amorphous-phase Hf$_2$Si$_2$O$_5$N$_2$, reaction Si-N + H2O → Si-OH + H-N of one molecule with one Si-N bond, at one 1.78 Å bond picked for a low transition state and for a low product, with the attacked Si bonded to 3 O and 1 N, and the leaving N to 3 Si at angles of 116° and 120° to the bond, in the product; r2SCAN+rVV10 (remark: a learned potential made the glass); separation between the Si under attack and the departing N 3.36 angstrom; Si–O distance (attacked atom to the molecule's O) 1.61 angstrom; separation between the incoming molecule's O and the transferred H 2.09 angstrom; distance of the transferred hydrogen atom from the leaving nitrogen atom 1.02 angstrom
Si$_{40}$O$_{40}$N$_{18}$C$_{10}$H$_{14}$ model of amorphous SiOCN with 11 at.% hydrogen, reaction Si-N + HF → Si-F + H-N of one molecule with one Si-N bond, at one 1.73 Å bond picked for a low transition state, with the attacked Si bonded to 3 O and 1 N, and the leaving N to 1 H and 2 Si at angles of 116° and 116° to the bond, with the molecule beside it, before it reacts; r2SCAN+rVV10 (remark: the glass is a bond-switching model); separation between the Si under attack and the departing N 1.77 angstrom; Si–F distance (attacked atom to the molecule's F) 3.54 angstrom; separation between the incoming molecule's F and the transferred H 1.04 angstrom; distance of the transferred hydrogen atom from the leaving nitrogen atom 1.45 angstrom